Calculated properties

r2SCAN gives Pb2Mg2SSe3 [P3m1] (on the lattice of Pb2Cd2SSe3) an orientationally averaged effective hole mass (harmonic average) of 0.649 m_0.
rVV10 gives C4H5BrN2O [P-1] ((001) biaxial strain, ε = -1%) an orientationally averaged effective hole mass (harmonic average) of 3.114 m_0, a strain energy of 0.190 meV atom⁻¹ and an average in-plane stress (σ_xx + σ_yy)/2 (tensile > 0) of -0.261 GPa.
TASK predicts that HP2-silicon(IV) sulfide (remark: doubtful) has an orientationally averaged effective hole mass (harmonic average) of 1.876 m_0.
optB88-vdW predicts that CS14 [R-3m] has an orientationally averaged effective hole mass (harmonic average) of 3.103 m_0.